Computed values

amorphous SiO2 with 4.1 OH per nm², Mo(CO)6 adsorbed on a full inhibitor layer of bis(dimethylamino)dimethylsilane (bound by SiMe2(NMe2)2 + H* → SiC4H12N* + C2H7N; 2.1 per nm²), 1.45 nm² cell, gas at 10 Pa; transition-state theory on rev-vdW-DF2//r2SCAN+rVV10 (remark: not checked against measurements; one patch of a glass that a learned potential made; the slab has a lower form; with estimated vibrations); log10 of the equilibrium site occupancy (fraction of sites) by the intact molecule at 250 °C, neglecting reactions -9.0